Simulation summary

LDA predicts that the Ti-Cu-Pt compound TiCu2Pt in No. 225 (remark: doubtful: the cell is unstable against strain in DFT) has a stiffness matrix element C11 of 175.3 GPa, a stiffness matrix element C12 of 231.3 GPa and a stiffness matrix element C44 of 121.8 GPa.
PET-OMat-S (machine-learned potential) predicts that the titanium germanide TiGe3 in No. 139 (remark: doubtful: the cell is unstable against strain in DFT) has a stiffness matrix element C11 of 110.2 GPa, a stiffness matrix element C12 of 116.7 GPa, a stiffness matrix element C13 of 43.06 GPa, a stiffness matrix element C33 of 135.4 GPa and a stiffness matrix element C44 of -11.52 GPa.
PET-OMAD-S (machine-learned potential) gives the Sc-Mg compound ScMg4 in No. 87 a stiffness matrix element C11 of 61.95 GPa, a stiffness matrix element C12 of 21.91 GPa, a stiffness matrix element C13 of 31.80 GPa, a stiffness matrix element C33 of 62.66 GPa and a stiffness matrix element C44 of 32.17 GPa.
PBEsol gives TaRuAgAl in I-4m2 (remark: doubtful: the cell is unstable against strain in DFT) a stiffness matrix element C11 of 219.0 GPa, a stiffness matrix element C12 of 235.9 GPa, a stiffness matrix element C13 of 154.2 GPa, a stiffness matrix element C33 of 229.3 GPa and a stiffness matrix element C44 of 45.96 GPa.
PBE predicts that NbW3 in Pm-3m (remark: doubtful: the cell is unstable against strain in DFT) has a stiffness matrix element C11 of -50.05 GPa, a stiffness matrix element C12 of 401.9 GPa and a stiffness matrix element C44 of -188.8 GPa.
EAM (force field) predicts that the Ti-Ta-Cu compound TiTaCu2 in No. 187 has a stiffness matrix element C11 of 99.28 GPa, a stiffness matrix element C12 of 173.6 GPa, a stiffness matrix element C13 of 55.14 GPa, a stiffness matrix element C33 of 205.8 GPa and a stiffness matrix element C44 of 31.78 GPa.
PBEsol predicts that the potassium lead arsenide KPbAs in No. 194 (remark: doubtful: the cell is unstable against strain in DFT) has a stiffness matrix element C11 of 38.11 GPa, a stiffness matrix element C12 of 54.29 GPa, a stiffness matrix element C13 of 11.65 GPa, a stiffness matrix element C33 of 14.22 GPa and a stiffness matrix element C44 of 7.66 GPa.
PBEsol gives the lithium nitride LiN3 in No. 166 (remark: doubtful: the cell is unstable against strain in DFT) a stiffness matrix element C11 of 58.29 GPa, a stiffness matrix element C12 of 19.12 GPa, a stiffness matrix element C13 of 17.55 GPa, a stiffness matrix element C33 of 165.7 GPa and a stiffness matrix element C44 of -15.61 GPa.